Calculated properties

free-standing Hf0.5Zr0.5O2 slab (parent phase: tetragonal P42/nmc, orientation: (101), cation layers: 6), indexed on a 3.6 × 3.6 × 5.2 Å cell, Hf and Zr in alternate planes, bare, doped with 1 La for Hf and 1 F for O per 45 Å² cell, dopants in the second cation layer by r²SCAN+rVV10 (remark: not checked against measurements; includes a move of the F to the surface) -> energy of solution of La from hexagonal La2O3 and HF, releasing monoclinic HfO2 and H2O -1.097 eV per La, doping-induced change in the vacuum level difference (dopant-side surface minus opposite surface) -0.15 eV